First-principles data

compound, system, theory, remark, result
Zn + La system (two neutral atoms in free space), "lowest state identified, spin-unrestricted SCF", scalar-relativistic Hartree-Fock, unlike r2SCAN's, 2M_S at R = 1.5 Å 3; 2M_S at R = 1.6 Å 3; 2M_S at R = 1.8 Å 3
Ru + Os system (two neutral atoms in free space), "lowest state identified, spin-unrestricted SCF", scalar-relativistic Hartree-Fock, unlike r2SCAN's, 2M_S at R = 0.4 Å 4; 2M_S at R = 0.8 Å 6; 2M_S at R = 0.9 Å 6; 2M_S at R = 1 Å 6; 2M_S at R = 1.1 Å 6; 2M_S at R = 1.8 Å 4
Cr + Ni system (two neutral atoms in free space), "lowest state identified, spin-unrestricted SCF", scalar-relativistic LDA, unlike r2SCAN's, 2M_S at R = 0.9 Å 2
C + Tc system (two neutral atoms in free space), "lowest state identified, spin-unrestricted SCF", scalar-relativistic r²SCAN, -, 2M_S at R = 0.15 Å 1; 2M_S at R = 0.2 Å 1; 2M_S at R = 0.25 Å 1; 2M_S at R = 0.3 Å 1; 2M_S at R = 0.35 Å 1; 2M_S at R = 0.4 Å 1
F + Ar system (two neutral atoms in free space), "lowest state identified, spin-unrestricted SCF", scalar-relativistic r²SCAN, -, 2M_S at R = 1.5 Å 1; 2M_S at R = 1.6 Å 1; 2M_S at R = 1.8 Å 1; 2M_S at R = 2 Å 1; 2M_S at R = 2.2 Å 1; 2M_S at R = 2.4 Å 1
Be + Mo system (two neutral atoms in free space), "lowest state identified, spin-unrestricted SCF", scalar-relativistic r²SCAN, -, 2M_S at R = 0.35 Å 2; 2M_S at R = 0.4 Å 2; 2M_S at R = 0.45 Å 2; 2M_S at R = 0.5 Å 2; 2M_S at R = 0.6 Å 2; 2M_S at R = 0.7 Å 2
N + Ti system (two neutral atoms in free space), "lowest state identified, spin-unrestricted SCF", scalar-relativistic CCSD(T), unlike r2SCAN's, 2M_S at R = 0.8 Å 1
Sb + Te system (two neutral atoms in free space), "lowest state identified, spin-unrestricted SCF", scalar-relativistic LDA, unlike r2SCAN's, 2M_S at R = 0.7 Å 1
Al + Rh system (two neutral atoms in free space), "lowest state identified, spin-unrestricted SCF", scalar-relativistic LDA, unlike r2SCAN's, 2M_S at R = 0.4 Å 0.00; 2M_S at R = 0.45 Å 0.00; 2M_S at R = 1 Å 0.00
an isolated pair of neutral Co and In atoms, "lowest electronic state found, spin-unrestricted", scalar-relativistic ωB97M-V, unlike r2SCAN's, 2M_S at R = 0.3 Å 2; 2M_S at R = 1.2 Å 2
Na + Tl system (two neutral atoms in free space), "lowest state identified, spin-unrestricted SCF", scalar-relativistic r²SCAN, -, 2M_S at R = 0.25 Å 2; 2M_S at R = 0.3 Å 0.00; 2M_S at R = 0.35 Å 2; 2M_S at R = 0.4 Å 2; 2M_S at R = 0.45 Å 2; 2M_S at R = 0.5 Å 2
an isolated pair of neutral Cr and Co atoms, "lowest electronic state found, spin-unrestricted", scalar-relativistic MP2, "less sure, as one determinant describes the pair poorly; unlike r2SCAN's", 2M_S at R = 1.5 Å 1; 2M_S at R = 1.6 Å 1; 2M_S at R = 1.8 Å 5
an isolated pair of neutral Mg and Kr atoms, "lowest electronic state found, spin-unrestricted", scalar-relativistic PBE0, unlike r2SCAN's, 2M_S at R = 0.7 Å 0.00
Xe + Os system (two neutral atoms in free space), "lowest state identified, spin-unrestricted SCF", scalar-relativistic Hartree-Fock, unlike r2SCAN's, 2M_S at R = 0.4 Å 2; 2M_S at R = 0.7 Å 2; 2M_S at R = 1.2 Å 0.00; 2M_S at R = 2 Å 4; 2M_S at R = 2.2 Å 4
Ar + Pb system (two neutral atoms in free space), "lowest state identified, spin-unrestricted SCF", scalar-relativistic r²SCAN, -, 2M_S at R = 0.3 Å 0.00; 2M_S at R = 0.35 Å 0.00; 2M_S at R = 0.4 Å 0.00; 2M_S at R = 0.45 Å 0.00; 2M_S at R = 0.5 Å 4; 2M_S at R = 0.6 Å 4
an isolated pair of neutral La and Lu atoms, "lowest electronic state found, spin-unrestricted", scalar-relativistic CCSD(T), unlike r2SCAN's, 2M_S at R = 0.6 Å 2; 2M_S at R = 0.7 Å 2; 2M_S at R = 2.4 Å 0.00; 2M_S at R = 2.6 Å 0.00
an isolated pair of neutral Ne and Re atoms, "lowest electronic state found, spin-unrestricted", scalar-relativistic r²SCAN, -, 2M_S at R = 1.2 Å 3; 2M_S at R = 1.3 Å 3; 2M_S at R = 1.4 Å 3; 2M_S at R = 1.5 Å 3; 2M_S at R = 1.6 Å 3; 2M_S at R = 1.8 Å 5
an isolated pair of neutral V and Nb atoms, "lowest electronic state found, spin-unrestricted", scalar-relativistic CCSD(T), unlike r2SCAN's, 2M_S at R = 1.5 Å 0.00
Cr + Rb system (two neutral atoms in free space), "lowest state identified, spin-unrestricted SCF", scalar-relativistic Hartree-Fock, unlike r2SCAN's, 2M_S at R = 1.2 Å 5; 2M_S at R = 1.3 Å 5; 2M_S at R = 1.4 Å 5
K + Mn system (two neutral atoms in free space), "lowest state identified, spin-unrestricted SCF", scalar-relativistic r²SCAN, -, 2M_S at R = 0.5 Å 0.00; 2M_S at R = 0.6 Å 0.00; 2M_S at R = 0.7 Å 0.00; 2M_S at R = 0.8 Å 0.00; 2M_S at R = 0.9 Å 0.00; 2M_S at R = 1 Å 2
Sc + Pt system (two neutral atoms in free space), "lowest state identified, spin-unrestricted SCF", scalar-relativistic r²SCAN, -, 2M_S at R = 1.3 Å 1; 2M_S at R = 1.4 Å 1; 2M_S at R = 1.5 Å 1; 2M_S at R = 1.6 Å 1; 2M_S at R = 1.8 Å 1; 2M_S at R = 2 Å 1
P + K system (two neutral atoms in free space), "lowest state identified, spin-unrestricted SCF", scalar-relativistic LDA, unlike r2SCAN's, 2M_S at R = 0.15 Å 0.00; 2M_S at R = 0.7 Å 0.00
La + Hg system (two neutral atoms in free space), "lowest state identified, spin-unrestricted SCF", scalar-relativistic CCSD(T), unlike r2SCAN's, 2M_S at R = 0.7 Å 5; 2M_S at R = 0.8 Å 5; 2M_S at R = 1 Å 3
an isolated pair of neutral Fe and Hg atoms, "lowest electronic state found, spin-unrestricted", scalar-relativistic Hartree-Fock, unlike r2SCAN's, 2M_S at R = 0.6 Å 2; 2M_S at R = 0.7 Å 2; 2M_S at R = 0.8 Å 2; 2M_S at R = 0.9 Å 2; 2M_S at R = 1 Å 4; 2M_S at R = 1.3 Å 6